First-principles data

| Crystal | Symmetry | Case | Theory | Remark | Surface energy γ [J m⁻²] | experiment |
|---|---|---|---|---|---|---|
| Cs2CeCl6 (dicesium cerium hexachloride) | Fm-3m, cubic | (111) face, 18.3 Å thick film | DFT-PBEsol | - | 0.05 | - |
| rock-salt indium monoarsenide(001) slab | - | 11.3 Å thick film | PBEsol+D3(BJ) | doubtful: it includes the strain energy of another functional's geometry | 0.73 | InAs (F-43m): surface energy = 0.43 J/m² (single crystal, (110) face, indentation) |
| FeN2 (iron pernitride) | Pnnm, orthorhombic | (010) face, 11.4 Å thick film | TM | doubtful: it includes the strain energy of another functional's geometry | 1.84 | - |
| NiSrGe3(100) slab | I4mm, tetragonal | 8.7 Å thick film | TM | doubtful: it includes the strain energy of another functional's geometry | 1.02 | - |
| BiIn2Au3(010) slab | Cmcm, orthorhombic | 11.5 Å thick film | DFT-PBEsol | - | 0.72 | - |
| Ni2Nb2GeSi(010) slab | Pmc21, orthorhombic | 7.1 Å thick film | HSE12 | doubtful: it includes the strain energy of another functional's geometry | 2.65 | - |
| Sc4Pt2Ag | R-3m | (0001) surface, 7.4 Å film | SevenNet-l3i5 (machine-learned potential) | - | 0.85 | - |
| Au3Ag6In2 | C2/m | (100) surface, 8.7 Å film | DFT-PBEsol | - | 1.09 | - |